First-principles data

| Compound | Space group | Theory | Remark | Result |
|---|---|---|---|---|
| copper gallium telluride (Cu3GaTe4) | No. 31 | r2SCAN+rVV10 | with most of the surface rearranged | elongation ratio of the Wulff shape 1.02; degree of flatness of the equilibrium particle shape 1.06; surface area fraction of the dominant form on the equilibrium crystal shape 18 %; surface energy weighted by Wulff facet area fractions 0.518 J/m2; nanoparticle formation energy (size 5 nm) -0.076 eV per atom; Wulff shape sphericity Ψ 0.96 |
| HfSiS | No. 129 | r²SCAN | - | elongation ratio of the Wulff shape 1; degree of flatness of the equilibrium particle shape 3.611; surface area fraction of the dominant form on the equilibrium crystal shape 63 %; surface energy weighted by Wulff facet area fractions 0.77 J/m2; nanoparticle formation energy (size 5 nm) -1.128 eV per atom; Wulff shape sphericity Ψ 0.71 |
| magnesium palladium antimonide (Mg4Pd5Sb4) | No. 160 | r2SCAN+rVV10 | - | elongation ratio of the Wulff shape 1; degree of flatness of the equilibrium particle shape 1.08; surface area fraction of the dominant form on the equilibrium crystal shape 19 %; surface energy weighted by Wulff facet area fractions 1.078 J/m2; nanoparticle formation energy (size 5 nm) -0.469 eV per atom; Wulff shape sphericity Ψ 0.95 |
| Ba5Si8O21 | C2/c | r2SCAN+rVV10 | - | elongation ratio of the Wulff shape 1.005; degree of flatness of the equilibrium particle shape 1.19; surface area fraction of the dominant form on the equilibrium crystal shape 27 %; surface energy weighted by Wulff facet area fractions 1.08 J/m2; nanoparticle formation energy (size 5 nm) -3.092 eV per atom; Wulff shape sphericity Ψ 0.90 |
| Ta3Mo intermetallic | No. 71 | r²SCAN | - | elongation ratio of the Wulff shape 1.01; degree of flatness of the equilibrium particle shape 1.02; surface energy weighted by Wulff facet area fractions 2.83 J/m2; nanoparticle formation energy (size 5 nm) 0.269 eV per atom; Wulff shape sphericity Ψ 0.95 |
| Hf5BN4 | No. 87 | r2SCAN+rVV10 | - | elongation ratio of the Wulff shape 1.03; degree of flatness of the equilibrium particle shape 1; surface energy weighted by Wulff facet area fractions 2.093 J/m2; nanoparticle formation energy (size 5 nm) -1.567 eV per atom; Wulff shape sphericity Ψ 0.84 |
| CaMgSb | I4/mmm | r2SCAN+rVV10 | - | elongation ratio of the Wulff shape 1; degree of flatness of the equilibrium particle shape 1.323; surface area fraction of the dominant form on the equilibrium crystal shape 32 %; surface energy weighted by Wulff facet area fractions 0.75 J/m2; nanoparticle formation energy (size 5 nm) -0.709 eV per atom; Wulff shape sphericity Ψ 0.90 |
| Sc2SbTe | No. 194 | r²SCAN | - | elongation ratio of the Wulff shape 1.23; degree of flatness of the equilibrium particle shape 1; surface area fraction of the dominant form on the equilibrium crystal shape 49 %; surface energy weighted by Wulff facet area fractions 0.77 J/m2; nanoparticle formation energy (size 5 nm) -1.113 eV per atom; Wulff shape sphericity Ψ 0.94 |
| LiZrS2 | R3m | r²SCAN | - | elongation ratio of the Wulff shape 1; degree of flatness of the equilibrium particle shape 1.45; surface area fraction of the dominant form on the equilibrium crystal shape 43 %; surface energy weighted by Wulff facet area fractions 0.513 J/m2; nanoparticle formation energy (size 5 nm) -1.632 eV per atom; Wulff shape sphericity Ψ 0.87 |
| Sc8CoNi2 intermetallic | No. 12 | r2SCAN+rVV10 | - | elongation ratio of the Wulff shape 1.05; degree of flatness of the equilibrium particle shape 1.009; surface area fraction of the dominant form on the equilibrium crystal shape 20 %; surface energy weighted by Wulff facet area fractions 1.55 J/m2; nanoparticle formation energy (size 5 nm) 0.001 eV per atom; Wulff shape sphericity Ψ 0.95 |
| YFe2Al intermetallic | No. 51 | r²SCAN | - | elongation ratio of the Wulff shape 1.07; degree of flatness of the equilibrium particle shape 1.38; surface area fraction of the dominant form on the equilibrium crystal shape 32 %; surface energy weighted by Wulff facet area fractions 1.52 J/m2; nanoparticle formation energy (size 5 nm) -0.022 eV per atom; Wulff shape sphericity Ψ 0.92 |
| zirconium iron silicide (Zr2Fe3Si) | No. 194 | r²SCAN | - | elongation ratio of the Wulff shape 1; degree of flatness of the equilibrium particle shape 1.01; surface area fraction of the dominant form on the equilibrium crystal shape 32 %; surface energy weighted by Wulff facet area fractions 2.35 J/m2; nanoparticle formation energy (size 5 nm) -0.193 eV per atom; Wulff shape sphericity Ψ 0.98 |
| calcium europium oxide (Ca3EuO4) | No. 123 | r²SCAN | - | elongation ratio of the Wulff shape 1; degree of flatness of the equilibrium particle shape 1.13; surface area fraction of the dominant form on the equilibrium crystal shape 64 %; surface energy weighted by Wulff facet area fractions 0.655 J/m2; nanoparticle formation energy (size 5 nm) -3.052 eV per atom; Wulff shape sphericity Ψ 0.80 |
| magnesium platinum oxide (MgPt3O6) | No. 65 | r²SCAN | - | elongation ratio of the Wulff shape 1.14; degree of flatness of the equilibrium particle shape 1.3; surface area fraction of the dominant form on the equilibrium crystal shape 53 %; surface energy weighted by Wulff facet area fractions 1.639 J/m2; nanoparticle formation energy (size 5 nm) -0.979 eV per atom; Wulff shape sphericity Ψ 0.89 |
| InNb6Te3Se5 | No. 174 | r2SCAN+rVV10 | - | elongation ratio of the Wulff shape 1.21; degree of flatness of the equilibrium particle shape 1; surface area fraction of the dominant form on the equilibrium crystal shape 50 %; surface energy weighted by Wulff facet area fractions 0.92 J/m2; nanoparticle formation energy (size 5 nm) -0.643 eV per atom; Wulff shape sphericity Ψ 0.95 |
| strontium hafnium antimonide (SrHfSb2) | No. 166 | r2SCAN+rVV10 | - | elongation ratio of the Wulff shape 1.08; degree of flatness of the equilibrium particle shape 1; surface area fraction of the dominant form on the equilibrium crystal shape 100 %; surface energy weighted by Wulff facet area fractions 0.63 J/m2; nanoparticle formation energy (size 5 nm) -0.754 eV per atom; Wulff shape sphericity Ψ 0.81 |